Simulation summary

r2SCAN on r2SCAN+rVV10 geometries predicts that reacted SiHCl3 (split into Cl2FHSi (with F from the slab, with no bond to the surface) and Cl (on Si)) on Si(100)-(2×1) with two F atoms per dimer, one at each end (coverage 0.85 per nm²) (remark: other products may be lower) has a change in vacuum level on adsorption (after minus before) of -0.18 eV. r2SCAN on r2SCAN+rVV10 geometries gives the adsorbed product of the step O-GaEt2* + H2O → O-GaEt(OH)* + C2H6 (earlier: GaEt3 binds at O-H and loses Et as C2H6) on low-cristobalite SiO₂ (101) facet terminated by single silanols at 4.9/nm² (coverage 0.61 per nm²) (remark: the product may have lower forms) a change in vacuum level on adsorption (after minus before) of -0.41 eV. r2SCAN on r2SCAN+rVV10 geometries predicts that reacted MeSO3H (split into CH3O3S (with no bond to the surface) and H (on O)) on hydroxylated α-Al₂O₃(0001) termination with 15.3 μ-OH/nm² (coverage 0.73 per nm²) (remark: other products may be lower) has a change in vacuum level on adsorption (after minus before) of 0.36 eV.